First-principles data

| Crystal | Symmetry | System | Functional | Remark | Result |
|---|---|---|---|---|---|
| alpha-germanium | - | S_Ge–Al_Ge pair, μ_tot(q = 0) = 1 μB, μ_tot(q = -1) = 0 μB | DFT-HSE06 | it has rearranged away from the named sites; one vibration describes it poorly; from an extrapolated curve; such values missed their lab check | Huang Rhys factor (charge 0, from the geometry of charge -1) 54 |
| wurtzite ZnO | P63mc | Sn on Zn's site next to interstitial H, net spin 0 μB at charge +3 and 1 μB at charge +2, in a metastable form at charge +3 | HISS | one charge is never the lowest (negative U); the pair isn't bound at some charges; one vibration describes it poorly; from an extrapolated curve; such values missed their lab check | Huang Rhys factor (charge +2, from the geometry of charge +3) 23 |
| α-quartz silica | - | Na_i–Hf_Si pair, μ_tot(q = 0) = 1 μB, μ_tot(q = -1) = 0 μB | DFT-HSE06 | one charge is never the lowest (negative U); a lower electronic state was found; one vibration describes it poorly; such values missed their lab check | Huang Rhys factor (charge 0, from the geometry of charge -1) 75; effective phonon energy (charge 0, along the 0/-1 configuration coordinate) 36 meV; Huang Rhys factor (charge -1, from the geometry of charge 0) 81; effective phonon energy (charge -1, along the 0/-1 configuration coordinate) 32 meV; emission width at 0 K (hole capture at charge -1) 0.52 eV |
| wurtzite BeO | P63mc | vacancy of O, net spin 1 μB at charge -3 and 0 μB at charge -4, in a metastable form at charge -3 | DFT-r2SCAN | one charge is never the lowest (negative U); the same atoms are lower as another defect; an unsure charge correction; one vibration describes it poorly; such values missed their lab check | Huang Rhys factor (charge -3, from the geometry of charge -4) 23; effective phonon energy (charge -3, along the -3/-4 configuration coordinate) 75 meV; Huang Rhys factor (charge -4, from the geometry of charge -3) 19; effective phonon energy (charge -4, along the -3/-4 configuration coordinate) 61 meV |
| ordered Hf0.5Zr0.5O2 | Pc | S_O, at an O site coordinated by 2 Hf and 2 Zr (mean distance 2.19 Å), magnetic moment 1 μB in charge state +5 and 0 μB in charge state +4, metastable configuration in charge state +4 | HISS | it has rearranged away from the named sites; one charge is never the lowest (negative U); an unsure charge correction; one vibration describes it poorly; a lower structure may be missing; such values missed their lab check | Huang Rhys factor (charge +5, from the geometry of charge +4) 45; effective phonon energy (charge +5, along the +5/+4 configuration coordinate) 35 meV; Huang Rhys factor (charge +4, from the geometry of charge +5) 64; effective phonon energy (charge +4, along the +5/+4 configuration coordinate) 36 meV; emission width at 0 K (electron capture at charge +5) 0.46 eV |
| diamond cubic Si | Fd-3m | Zn on Si's site next to interstitial O, net spin 1 μB at charge -1 and 0 μB at charge -2 | DD-r2SCAN | the pair isn't bound at some charges; one vibration describes it poorly; such values missed their lab check | Huang Rhys factor (charge -1, from the geometry of charge -2) 15; effective phonon energy (charge -1, along the -1/-2 configuration coordinate) 22 meV; Huang Rhys factor (charge -2, from the geometry of charge -1) 12; effective phonon energy (charge -2, along the -1/-2 configuration coordinate) 25 meV; emission width at 0 K (hole capture at charge -2) 0.11 eV |
| beta-silicon nitride | - | H_i–O_N pair, 3-fold Si-coordinated N site, mean distance 1.74 Å, total magnetic moment 1 μB for q = -1 and 0 μB for q = -2, metastable configuration for q = -1 | DFT-r2SCAN | one charge is never the lowest (negative U); it has rearranged away from the named sites; the pair isn't bound at some charges; one vibration describes it poorly; such values missed their lab check | Huang Rhys factor (charge -1, from the geometry of charge -2) 33; effective phonon energy (charge -1, along the -1/-2 configuration coordinate) 50 meV; Huang Rhys factor (charge -2, from the geometry of charge -1) 44; effective phonon energy (charge -2, along the -1/-2 configuration coordinate) 41 meV; emission width at 0 K (hole capture at charge -2) 0.50 eV |
| InGaZnO4 (IGZO) | P2/m | O_i–O_i pair, ordered cations, spin moment of 0 μB in the 0 charge state and 1 μB in the -1 charge state, with the 0 state in a metastable geometry | DFT-r2SCAN | a lower electronic state was found; it has rearranged away from the named sites; one charge is never the lowest (negative U); the pair isn't bound at some charges; one vibration describes it poorly; such values missed their lab check | Huang Rhys factor (charge 0, from the geometry of charge -1) 42; effective phonon energy (charge 0, along the 0/-1 configuration coordinate) 24 meV; effective phonon energy (charge -1, along the 0/-1 configuration coordinate) 36 meV |
| α-Al2O3 | R-3c | Ga on Al's site next to interstitial H, net spin 0 μB at charge +1 and 1 μB at charge 0, in a metastable form at charge +1 | HISS | one charge is never the lowest (negative U); one vibration describes it poorly; such values missed their lab check | Huang Rhys factor (charge +1, from the geometry of charge 0) 29; effective phonon energy (charge +1, along the +1/0 configuration coordinate) 171 meV; effective phonon energy (charge 0, along the +1/0 configuration coordinate) 72 meV |
| monoclinic hafnium oxide | P21/c | V_O–Ba_Hf pair, O site in a shell of 3 Hf, mean radius 2.08 Å, charge states +2 and +1 with net moments of 0 μB and 1 μB respectively | DFT-HSE06 | one charge is never the lowest (negative U); one vibration describes it poorly; from an extrapolated curve; such values missed their lab check | Huang Rhys factor (charge +2, from the geometry of charge +1) 47; Huang Rhys factor (charge +1, from the geometry of charge +2) 140 |
| m-zirconia | - | Cl_O, 3-fold Zr-coordinated O site, mean distance 2.09 Å, total magnetic moment 0 μB for q = +3 and 1 μB for q = +2, metastable configuration for q = +2 | DD-r2SCAN | it has rearranged away from the named sites; the same atoms are lower as another defect; one charge is never the lowest (negative U); one vibration describes it poorly; from an extrapolated curve; such values missed their lab check | Huang Rhys factor (charge +3, from the geometry of charge +2) 54 |
| α-quartz GeO2 | P3121 | F on O's site, net spin 0 μB at charge +1 and 1 μB at charge 0 | HISS | one charge is never the lowest (negative U); one vibration describes it poorly; such values missed their lab check | Huang Rhys factor (charge +1, from the geometry of charge 0) 92; effective phonon energy (charge +1, along the +1/0 configuration coordinate) 27 meV; effective phonon energy (charge 0, along the +1/0 configuration coordinate) 22 meV; emission width at 0 K (hole capture at charge 0) 0.57 eV |
| 4H-silicon carbide | P63mc | F_C–C_Si pair, on a hexagonal Si lattice site and a quasi-cubic C lattice site, total spin moment 1 μB in the +2 charge state and 0 μB in the +1 charge state | DFT-r2SCAN | may be a broken-symmetry spin state; one vibration describes it poorly; such values missed their lab check | Huang Rhys factor (charge +2, from the geometry of charge +1) 13; effective phonon energy (charge +2, along the +2/+1 configuration coordinate) 29 meV; Huang Rhys factor (charge +1, from the geometry of charge +2) 8.1; effective phonon energy (charge +1, along the +2/+1 configuration coordinate) 38 meV; emission width at 0 K (hole capture at charge +1) 0.28 eV |
| monoclinic gallium oxide | - | Se_O, O site in a shell of 3 Ga, mean radius 1.91 Å, charge states +2 and +1 with net moments of 0 μB and 1 μB respectively | DFT-HSE06 | a lower electronic state was found; one charge is never the lowest (negative U); one vibration describes it poorly; such values missed their lab check | Huang Rhys factor (charge +2, from the geometry of charge +1) 41; effective phonon energy (charge +2, along the +2/+1 configuration coordinate) 51 meV; effective phonon energy (charge +1, along the +2/+1 configuration coordinate) 33 meV |
| ZrSiO4 | I41/amd | vacancy of Si, net spin 1 μB at charge -1 and 0 μB at charge -2, in a metastable form at charge -2 | HISS | one charge is never the lowest (negative U); one vibration describes it poorly; such values missed their lab check | Huang Rhys factor (charge -1, from the geometry of charge -2) 91; effective phonon energy (charge -1, along the -1/-2 configuration coordinate) 24 meV; Huang Rhys factor (charge -2, from the geometry of charge -1) 56; effective phonon energy (charge -2, along the -1/-2 configuration coordinate) 29 meV; emission width at 0 K (electron capture at charge -1) 0.48 eV; emission width at 0 K (hole capture at charge -2) 0.55 eV |
| zinc-blende GaAs | F-43m | interstitial Rh, net spin 1 μB at charge 0 and 0 μB at charge -1 | DFT-r2SCAN | one vibration describes it poorly; such values missed their lab check | Huang Rhys factor (charge 0, from the geometry of charge -1) 32; effective phonon energy (charge 0, along the 0/-1 configuration coordinate) 8 meV; Huang Rhys factor (charge -1, from the geometry of charge 0) 44; effective phonon energy (charge -1, along the 0/-1 configuration coordinate) 9 meV |